DD-PBE0 on HSE06 geometries run on 4H-carborundum (P6_3mc), Cl substitutional on C (Cl_{C}), 4H polytype, charge 0, spin 1/2, on the hexagonal site of C, about Cs symmetry, nucleus: C with 4 Si at 1.83 to 1.90 Å, 1.83 Å from the atom with the most spin finished: carbon-13 contact hyperfine coupling = 21.6 MHz, ¹³C anisotropic hyperfine parameter b (A∥ = a + 2b) = 2.56 MHz, Voronoi atomic spin population ρ = 0.034 electrons